Computed values

| compound | space group | theory | density of states within about 0.2 eV of the Fermi level [states/eV per atom] |
|---|---|---|---|
| LuTi2Ga4 | I4/mmm | LDA | 0.810 |